{"formula": "wurtzite CdSe", "sg": "No. 186", "case": "uniaxial strain ε = -1.2% along [11̄00]", "xc": "OFR2", "hole mass (harmonic mean over directions) [m_e]": 0.227, "energy relative to the unstrained cell [meV/atom]": 0.235, "uniaxial stress, positive in tension [GPa]": -0.471, "observed": "unstrained CdSe (P63mc): hole mass 0.6 m_e"}